nitrided Si(001)/SiO2 stack, Si atom (bonded to 1 F at 1.62 Å, 1 N at 1.74 Å and 2 Si at 2.33 to 2.36 Å; bonded to the added F; 1.3 Å into the Si from the interface) at a regular Si-Si bond with added F (charge -1; 1.2 Å into the Si from the interface) in a stack / r²SCAN ΔSCF on HSE06 geometries (remark: atoms' shifts narrowly missed their lab check; one small model of the interface; atoms move off their sites; the frozen core made Si's shifts 12% too large in test molecules) / Si 2p core-level shift relative to the same atom in the defect-free structure 0.54 eV
c-Si, Sn_Si–Ge_Si center, charge 0, atom: Si with 3 Si at 2.34 Å and 1 Sn at 2.53 Å, 2.5 Å from the defect / HSE06 ΔSCF on r²SCAN geometries (remark: such values missed their lab check; one k-point can split like atoms by about 0.3 eV; the frozen core may make Si's shifts 10 to 20% too large) / Si 2p core-level shift relative to the perfect crystal -0.16 eV